Calculated properties

At the HSE06 on r²SCAN geometries level, a Zn atom (bonded to 4 O; 3.00 Å from the defect) at interstitial H (charge -1; as H on metal; nearest metals Zn at 1.6 Å, Zn at 1.9 Å, In at 2.2 Å, Zn at 3.0 Å and In at 3.4 Å) in amorphous In-Zn oxide (In:Zn = 1:2) (remark: such values missed their lab check; a learned potential made the glass; usually not the lowest form at this charge) shows a quadrupole coupling C_Q of ⁶⁷Zn of 44.4 MHz. According to DD-RSH-CAM, platinum at the molybdenum position in 3R-molybdenum(IV) sulfide (remark: a charge may not be stable) has a lowest stable charge of -2 e. According to DFT-r2SCAN, the nitrogen interstitial in C-type scandium(III) oxide (remark: the spin is unsure; a lower state may be missing; the guest may have taken a host atom's site) has a unpaired electrons (charge -3) of 0.0. At the rev-vdW-DF2 level, MoF6* dissociation to MoF5* + F* on Al/Mo(321) with 5.4 Al atoms/nm² (1.11 nm² cell) (remark: this method missed its lab check on clean surfaces' barriers) shows an activation barrier from the adsorbed reactant of 0.02 eV and an energy of the transition state relative to the gas-phase reactant of -3.34 eV. According to HSE06//r²SCAN+rVV10, the reaction HCl(g) → HCl(surface, split or whole) on HCl-dosed-and-adsorbed Ge(100)(2×1)-H (one H atop each dimer atom, 1.6 HCl taken up per nm²) (1.28 nm² cell) (remark: r2SCAN+rVV10 missed its lab check on metals; a rebuilt layer, which a real surface needn't reach) has a mean reaction energy (from zero up to this coverage) of -0.43 eV and a mean reaction energy (from 0.8 per nm² up to this coverage) of -0.44 eV. At the r²SCAN ΔSCF on r²SCAN+rVV10 geometries level, a Br atom (in Br3Ti; bonded to Ti) of reacted TiBr4 (split into Br3Ti (on Ir and O) and Br (on Ir)) on Ir(111), with a quarter layer of O in fcc hollows (2×2) (coverage 0.98 per nm²) (remark: not checked against measurements; other products may be lower) shows a core-level Br 3d5/2 binding-energy shift (relative to Br bonded to Ti in gaseous TiBr4, after adding the adsorbate-free surface's work function) of -2.41 eV, an initial-state part of the Br 3d5/2 shift (relative to Br bonded to Ti in gaseous TiBr4, after adding the adsorbate-free surface's work function) of -0.68 eV and a final-state (screening) part of the Br 3d5/2 shift (relative to Br bonded to Ti in gaseous TiBr4, after adding the adsorbate-free surface's work function) of -1.73 eV. At the DD-PBE0 on HSE06 geometries level, chromium at the aluminum position in w-aluminium nitride (charge -2, spin 5/2, about C3v symmetry, nucleus: Al with 4 N at 1.88 to 1.89 Å, 5.1 Å from the atom with the most spin) (remark: the isotropic part lacks core polarization) shows an isotropic ²⁷Al hyperfine coupling a of 2.59 MHz and an axial ²⁷Al hyperfine coupling b (A∥ = a + 2b) of 0.27 MHz. According to r²SCAN on HSE06 geometries, arsenic at the nitrogen position adjacent to phosphorus at the nitrogen position in wurtzite gallium mononitride (P63mc) (charge +1, spin 1/2, about C1 symmetry, nucleus: P with 4 Ga at 2.23 to 2.28 Å, part of the defect, 3.0 Å from the atom with the most spin) (remark: the isotropic part lacks core polarization) has an isotropic ³¹P hyperfine coupling a of 208 MHz and an axial ³¹P hyperfine coupling b (A∥ = a + 2b) of 100 MHz. According to rev-vdW-DF2//r²SCAN+rVV10, the etch step (*Si)GeF3 + *Ge-F → *Si + *Ge + GeF4(g) (GeF4 leaving, with a neighbour's F; once the site has reacted with 2 F2) on Si0.5Ge0.5(100)(2×1) with two F per dimer (one on each atom) (at the Ge that starts bonded to F at 1.70, F at 1.76, F at 1.76, F at 2.27 and Si at 2.37 Å, whose 2.37 Å bond breaks, 1.22 nm² cell) (remark: r2SCAN+rVV10 missed its lab check on barriers; a higher saddle may lie on the way; may include the relief of strain in an etched pit; one random arrangement of the alloy; the saddle covers only a later part of the step; the saddle covers only part of the step) has a reverse barrier (from the adsorbed products) of 0.54 eV. At the RPBE//r²SCAN+rVV10 level, the reaction O-SiH3* + H2O → O-SiH2(OH)* + H2 (co-reactant's ligand exchange; following O-H* + SiH3(NiPr2) → O-SiH3* + HNiPr2; the grafted Si is bonded to two O of the surface) on hydroxylated m-HfO2(-111) with 2.3 terminal and 2.3 bridging OH per nm² (1.31 nm² cell) (remark: not checked against measurements) shows an adsorption energy before reaction (negative if bound) of -0.71 eV and a reaction energy (from the separated reactants to the separated products) of -1.32 eV. At the G0W0@ωB97X-D3(BJ)//ωB97X-D3(BJ) level, gaseous W(CO)5(NCMe) (name: (acetonitrile)pentacarbonyltungsten) (remark: not checked against measurements) shows a binding energy of occupied level 1 (counted from the highest, with levels of like energy grouped) of 7.2 eV, a binding energy of occupied level 2 (counted from the highest, with levels of like energy grouped) of 7.6 eV, a binding energy of occupied level 3 (counted from the highest, with levels of like energy grouped) of 13.3 eV, a binding energy of occupied level 4 (counted from the highest, with levels of like energy grouped) of 13.6 eV, a binding energy of occupied level 5 (counted from the highest, with levels of like energy grouped) of 13.8 eV and a binding energy of occupied level 6 (counted from the highest, with levels of like energy grouped) of 14.4 eV. At the r²SCAN+rVV10 on rescaled r²SCAN geometries level, C bound to the V vacancy in V2N (divanadium nitride) (P-31m) (C next to 6 V, host N displaced off the lattice sites) (remark: not checked against measurements; the lowest interstitial has a host atom off its site, which may take a high barrier to reach; in the undisturbed crystal it would dissolve less, bind to vacancies more strongly and perhaps move faster; a site further from the vacancy may bind it more) shows a binding energy of interstitial C to the vacancy (positive if they attract, without zero-point energy) of -0.02 eV and a binding energy of interstitial C to the vacancy (positive if they attract, with zero-point energy from r2SCAN) of -0.02 eV.